| crystal | symmetry | theory | density [g/cc] | E_compound − E_competing phases [meV atom⁻¹] | energy of cohesion [eV per atom] | electronic DOS g(EF) [per eV per atom] |
|---|---|---|---|---|---|---|
| tetragonal Ca2Pd2O5 | No. 84 | r2SCAN meta-GGA | 5.32 | 143 | 4.63 | 0.27 |